We ran HSE06 on SnZnBa$_2$ (Fm$\bar{3}$m) and found that its calculated band gap E$_g$ is 0.11 eV. We ran GW (G0W0 from r²SCAN) on ZrSr$_2$O$_4$ (Pbam) and found that its calculated band gap E$_g$ is 5.74 eV. When SnTi$_3$ (Pm$\bar{3}$n) is calculated with r²SCAN, the calculated band gap E$_g$ is 0.00 eV. When stannite-type CZTSe is calculated with HSE06, the calculated band gap E$_g$ is 0.61 eV. When Cu2ZnSnSe4 (I-4) is measured, the band gap is 1.04 eV. We ran HSE06 on C$_5$H$_6$N$_4$O$_3$ (P2$_1$/c) and found that its calculated band gap E$_g$ is 3.03 eV. When CuPd$_9$W$_2$ (P4/mmm) is calculated with r²SCAN, the calculated band gap E$_g$ is 0.00 eV. When VLiCs$_2$S$_4$ (Fddd) is calculated with HSE06, the calculated band gap E$_g$ is 2.54 eV. We ran HSE06 on Sn$_4$AuRh$_3$La$_2$ (P$\bar{4}$m2) and found that its calculated band gap E$_g$ is 0.00 eV. When MnTl$_2$Te$_3$O$_{12}$ (R$\bar{3}$m) is calculated with HSE06, the calculated band gap E$_g$ is 3.10 eV. When C2H10K4N2OPbSe4 (P-1) is calculated with HSE06, the calculated band gap E$_g$ is 2.23 eV. We ran r²SCAN on GaInPd$_2$Ca (P4/nmm) and found that its calculated band gap E$_g$ is 0.00 eV. When InMg$_2$BiO$_6$ (R3) is calculated with HSE06, the calculated band gap E$_g$ is 2.60 eV. We ran HSE06 on CrMnTe$_4$ (P2/m) and found that its calculated band gap E$_g$ is 0.00 eV. When CeRb$_2$Te$_3$ (C2/m) is calculated with HSE06, the calculated band gap E$_g$ is 1.47 eV. We ran r²SCAN+rVV10 on SnC$_5$ONH$_4$SCl (P$\bar{1}$) and found that its calculated band gap E$_g$ is 2.69 eV.